DFT results

We ran GGA-PBEsol on Mg3BN3 (P4/mmm) (started as P4/mmm) and found that its isotropic shear modulus μ (Hill approximation) is 51.12 GPa, its E_VRH is 134.2 GPa, its single-crystal elastic constant C11 is 277.4 GPa, its single-crystal elastic constant C12 is 21.74 GPa and its single-crystal elastic constant C13 is 51.35 GPa.
We ran WC on InAlP2 (P-4m2) (+3% biaxial strain in the (001) plane, other dimensions held) and found that its E(ε) − E(0) is 20.60 meV/atom and its mean in-plane stress σ_∥ (positive = tensile) is 4.450 GPa.
When B11 TiAu (P4/nmm, tetragonal) is calculated with vdW-DF-cx, the density of states within about 0.2 eV of the Fermi energy is 0.518 states/eV per atom and the average electron speed at the Fermi level is 4.136 10⁵ m/s.
When RaMg2SeS2 (Immm) is calculated with HISS, the calculated minimum direct band gap is 3.502 eV.
We ran HSE12+SOC on Al3 Ir4 W1 (P4/mmm, tetragonal) and found that its calculated band gap is 0.00 eV.
We ran GGA-PBEsol on ordered Sr0.5Ca1.5Cu (P4mm, tetragonal) (remark: without LO-TO splitting) and found that its maximum zone-center phonon frequency (no LO-TO splitting) is 184 cm-1.
We ran r²SCAN on Al2 In2 N3 Sb1 (Pm, monoclinic) (+1.5% (100) biaxial strain) and found that its lowest zone-center optical phonon frequency (negative if imaginary) is 63.26 cm-1.
We ran LDA on Cd1 F6 He2 Hf1 (Fm-3m, cubic) (lattice parameters set to CdHe2TiF6 values) (remark: without LO-TO splitting) and found that its maximum zone-center phonon frequency (no LO-TO splitting) is 796 cm-1.
When CdZnS2 (P-4m2) is calculated with AM05, the calculated minimum direct band gap is 1.401 eV.
When Al1 As2 In3 Sb2 (P3m1, trigonal) (uniaxial strain ∥ [0001]: +2%, transverse dimensions constant) is calculated with HSE, the calculated band gap is 0.00 eV.
We ran SCAN on VRuIr2O8 (Immm) and found that its density of states within about 0.4 eV of the Fermi energy is 0.406 states/eV per atom, its near-E_F spin polarization is 15.61 % and its maximum spin magnetic moment on a single atom is 1.151 Bohr magnetons.
When ordered Ga0.4Al0.6N (I4/mmm, tetragonal) is calculated with GGA-PBEsol, the V/N is 8.8 Å^3/atom.
We ran GGA-PBEsol on Al1 As3 In3 P1 (R3m, rhombohedral) (+3% [1-100] uniaxial strain) and found that its E(ε) − E(0) is 5.983 meV/atom and its longitudinal stress in uniaxial tension (+) or compression (−) is 2.473 GPa.
When Li1 Na2 S4 Ta1 (P-42m, tetragonal) (+2% [100] uniaxial strain) is calculated with r²SCAN, the V/N is 36.7 Å^3/atom.
We ran PET-MAD-S 1.6 (machine-learned potential) on SnGe3C2 (P3m1) (remark: without LO-TO splitting) and found that its maximum zone-center phonon frequency (no LO-TO splitting) is 673 cm-1.
When Al3 Co1 Rh2 (P4/mmm, tetragonal) is calculated with r2SCAN+rVV10, the formation energy from the elements is -0.95 eV per atom.
We ran HSEsol on Ba1 Ge1 Zn1 (P6_3/mmc, hexagonal) and found that its calculated band gap is 0.00 eV.
We ran GGA-PBEsol on Be1 Se4 Zn3 (Pm, monoclinic) (+2.4% (010) biaxial strain) and found that its ε(0) is 9.9.
We ran WC on Ca2 Mg1 O3 (P-3m1, trigonal) and found that its V/N is 12.1 Å^3/atom.
We ran HSE on Al1 As2 In3 P1 Sb1 (Cm, monoclinic) and found that its V/N is 27.7 Å^3/atom.
When Cd2Hg3Te5 (R3m) is calculated with HISS, the V/N is 34.6 Å^3/atom.
When BiAlO3 (P4mm) (at 5 GPa) is calculated with PBEsol+D3(BJ), the calculated minimum direct band gap is 2.288 eV.
We ran HSE06+D3(BJ) on rhombohedral Bi2Se3 (R-3m) (+1.2% uniaxial strain along [11-20]) and found that its calculated minimum direct band gap is 0.547 eV, its E(ε) − E(0) is 0.836 meV/atom and its longitudinal stress in uniaxial tension (+) or compression (−) is 0.809 GPa. Measurements on unstrained Bi2Se3 (R-3m) find a band gap of 0.3 eV (298 K).
When Hf1 N4 Se2 Zr3 (Cm, monoclinic) is calculated with HSE, the Hf–neighbour distance averaged over the 4 closest atoms is 2.135 Å and the Zr–neighbour distance averaged over the 4 closest atoms is 2.146 Å.
When Al4 Sn1 (I4/m, tetragonal) is calculated with GGA-PBEsol, the density of states within about 0.2 eV of the Fermi energy is 0.433 states/eV per atom.
When Pd1 Pt2 Y1 (P4/mmm, tetragonal) is calculated with AM05, the calculated band gap is 0.00 eV.
When sulfur(IV) oxide (P2_1, monoclinic) (at a pressure of 6 GPa) is calculated with rVV10, the calculated minimum direct band gap is 2.250 eV.
When cubic CaSiO3 perovskite (Pm-3m) (-1% uniaxial strain along [001]) is calculated with DSH, the calculated band gap is 7.36 eV.
When C1 N1 O1 Rb1 (R3m, rhombohedral) is calculated with HSE, the V/N is 23.4 Å^3/atom.
When Fe5 S4 (I4/m, tetragonal) is calculated with vdW-DF-cx (remark: doubtful: it includes the strain energy of another functional's geometry), the formation energy from the elements is -0.34 eV per atom.
We ran r²SCAN on Zn2Al (Cmmm) and found that its density of states within about 0.2 eV of the Fermi energy is 0.281 states/eV per atom.
We ran PET-OMat-S (machine-learned potential) on B2 F10 Li3 Na1 (C2/m, monoclinic) (+0.5% (001) biaxial strain) and found that its lowest zone-center optical phonon frequency (negative if imaginary) is -99.85 cm-1.